{"compound": "Lu3Ni7B2", "space_group": "P63/mmc", "system": "r2SCAN structure", "method": "PBEsol + Boltzmann transport with a constant mean free path", "remark": "not checked against measurements", "three-axis average of the transverse orbital MR at a field-mean free path product of 100 T nm [%]": 2.6, "three-axis average of the transverse orbital MR at a field-mean free path product of 1000 T nm [%]": 55, "orbital contribution to the longitudinal magnetoresistance at Bλ = 100 T nm, averaged over x, y and z [%]": 1.1, "orbital contribution to the longitudinal magnetoresistance at Bλ = 1000 T nm, averaged over x, y and z [%]": 19}